Crystal	Symmetry	Case	Method	Remark	Result
RuAl	Pm-3m, No. 221	substitutional W on the Al sublattice at an anti-phase boundary on (110), 1/2[1-11] translation, with the structure then moved off ideal parallel to the fault plane	r2SCAN meta-GGA	not checked against measurements	segregation energy (on the site nearest the fault plane, negative if bound) 0.355 eV; segregation energy (on the lowest site near the fault, negative if bound) 0.018 eV
Zr	P63/mmc, No. 194	substitutional Au solute on the Zr site at the (0001) deformation fault (I2)	PBEsol on r²SCAN geometries	not checked against measurements	segregation energy (on the site nearest the fault plane, negative if bound) -0.028 eV; segregation energy (on the lowest site near the fault, negative if bound) -0.145 eV
Ge	Fd-3m, No. 227	Bi substituting for Ge at the (111) coherent twin boundary, q = +1	PBEsol on rescaled r²SCAN geometries (VASP)	not checked against measurements	segregation energy (on the site nearest the fault plane, negative if bound) -0.071 eV
TaSi2	P6222, No. 180	Se replacing Si at a stacking fault with (0001) fault plane, 1/6[2-1-10] translation across the fault plane	PBEsol on r²SCAN geometries	not checked against measurements	segregation energy (on the site nearest the fault plane, negative if bound) -0.257 eV; segregation energy (on the lowest site near the fault, negative if bound) -0.540 eV
Br in place of one Ti atom 4.2 Å below the Si-terminated C49-TiSi2(021) surface	-	axes a < c < b, Br relaxes off the site	RPBE on rescaled rev-vdW-DF2 geometries	the same calculation in rev-vdW-DF2 missed its lab check on pure metals; the real surface would probably be partly covered by its own adatoms; reference state: metastable, as a structure with a displaced host atom lies over 1 eV lower	segregation energy (from the like site 4.5 Å deep, negative if this site is favored) 0.13 eV
GaN	P63mc	Sb on Ga's site at the extrinsic stacking fault on (0001), charge 0	HSE06 on r²SCAN geometries	not checked against measurements; a lower structure may be missing	segregation energy (on the site nearest the fault plane, negative if bound) -0.096 eV; segregation energy (on the lowest site near the fault, negative if bound) -0.097 eV
Ta in place of one Si atom in the top plane of the Co/Si-terminated CoSi(100) surface	-	-	BEEF-vdW on rescaled rev-vdW-DF2 geometries	the same calculation in rev-vdW-DF2 missed its lab check on pure metals	segregation energy (from the like site 4.4 Å deep, negative if this site is favored) -0.12 eV
Ru	P63/mmc, No. 194	Ru-site Te at the energy barrier top for 1/3[1-100] shear on (0001)	r2SCAN meta-GGA	not checked against measurements; the reference site may not be converged	segregation energy (on the site nearest the fault plane, negative if bound) -0.870 eV; change in the fault energy per 1% of sites (estimated for a dilute random solution) -40.8 mJ/m²
Si	Fd-3m, No. 227	Sc substituting for Si at an intrinsic stacking fault (ISF) on (111), q = -1	r²SCAN (VASP)	not checked against measurements	segregation energy (on the site nearest the fault plane, negative if bound) -0.160 eV
AlAs	F-43m, No. 216	substitutional Te on the As sublattice at an anti-phase boundary on (110), after a lateral shift from the ideal structure, charge state +1	PBEsol on r²SCAN geometries	not checked against measurements; the reference site may not be converged	segregation energy (on the site nearest the fault plane, negative if bound) 0.132 eV; segregation energy (on the lowest site near the fault, negative if bound) 0.000 eV
Mo	Im-3m, No. 229	Mo-site Bi at the energy barrier top for 1/2[11-1] shear on (112)	r2SCAN meta-GGA	not checked against measurements	segregation energy (on the site nearest the fault plane, negative if bound) -1.300 eV
Ga in place of one Rh atom 0.5 Å below the Si-terminated MnP-type RhSi(011) surface	-	axes b < a < c, Ga relaxes off the site	r²SCAN+rVV10 on rescaled rev-vdW-DF2 geometries	the same calculation in rev-vdW-DF2 missed its lab check on pure metals; reference state: a whole plane shifted sideways, so it may depend on the slab's size	segregation energy (from the like site 3.3 Å deep, negative if this site is favored) -0.53 eV
GaP	F-43m, No. 216	Ca substituting for Ga at an intrinsic stacking fault (ISF) on (111), q = -1	HSE06 on r²SCAN geometries (VASP)	not checked against measurements; uncertain by about 0.005 eV from the potential step across the fault	segregation energy (on the site nearest the fault plane, negative if bound, from the side of the polar fault on which the guest's energy is lower) -0.178 eV
δ-Ni2Si(100) slab in which one Si atom 3.1 Å below the Ni-terminated surface is replaced by Mg	-	unit cell with b < a < c	BEEF-vdW on rescaled rev-vdW-DF2 geometries	the same calculation in rev-vdW-DF2 missed its lab check on pure metals	segregation energy (from the like site 3.5 Å deep, negative if this site is favored) 0.09 eV
InP	F-43m, No. 216	Ti substituting for In at the (111) coherent twin boundary, rotational twin, charge state +1	PBEsol on rescaled r²SCAN geometries (VASP)	not checked against measurements; uncertain by about 0.005 eV from the potential step across the fault	segregation energy (on the site nearest the fault plane, negative if bound, from the side of the polar fault on which the guest's energy is lower) -0.035 eV
Rh	Fm-3m	La on Rh's site at the coherent twin boundary on (111)	r2SCAN meta-GGA	not checked against measurements	segregation energy (on the site nearest the fault plane, negative if bound) -0.047 eV; segregation energy (on the lowest site near the fault, negative if bound) -0.155 eV